{"formula": "triclinic AgCs₂Se₆", "sg": "P1̄, no. 2", "xc": "r2SCAN+rVV10", "plasma frequency ωp [eV]": 1.47, "rms Fermi velocity ⟨v_F²⟩^(1/2) [×10⁵ m/s]": 3.61, "ρ0 × λ [×10⁻¹⁶ Ω m²]": 82.8, "smallest intraband plasma frequency [eV]": 0.20, "highest plasma frequency ωp in any direction [eV]": 2.47, "ρ × λ (best axis) [×10⁻¹⁶ Ω m²]": 29.6}
{"formula": "monoclinic Ag₃GeI₂F₆", "sg": "C2/m, no. 12", "xc": "r²SCAN", "plasma frequency ωp [eV]": 1.53, "rms Fermi velocity ⟨v_F²⟩^(1/2) [×10⁵ m/s]": 1.80, "ρ0 × λ [×10⁻¹⁶ Ω m²]": 43.4, "smallest intraband plasma frequency [eV]": 0.99, "highest plasma frequency ωp in any direction [eV]": 1.82, "ρ × λ (best axis) [×10⁻¹⁶ Ω m²]": 31.4}